According to r²SCAN on HSE06 geometries, a N_O-Cu_i pair in α-quartz silicon(IV) oxide (charge +1, spin 1/2, about C1 symmetry, nucleus: O with 2 Si at 1.63 to 1.64 Å, 2.64 Å from the atom with the most spin) (remark: in a test radical the isotropic part was over 25% off the all-electron value) has a ¹⁷O A_iso of -10.5 MHz and an anisotropic part b of the ¹⁷O hyperfine interaction (A∥ = a_iso + 2b) of -2.71 MHz.

At the DD-PBE0 on HSE06 geometries level, interstitial O in monoclinic ZrO2 (space group P21/c) (charge -1, spin 1/2, about C1 symmetry, nucleus: O with 1 O at 2.04 Å and 3 Zr at 2.10 to 2.21 Å, 2.04 Å from the atom with the most spin) (remark: this charge is never the stable one) shows a ¹⁷O A_iso of -49.4 MHz, an anisotropic part b of the ¹⁷O hyperfine interaction (A∥ = a_iso + 2b) of -64.6 MHz, an e²qQ/h for ¹⁷O of -4.16 MHz and a Voronoi atomic spin population ρ of 0.386 electrons.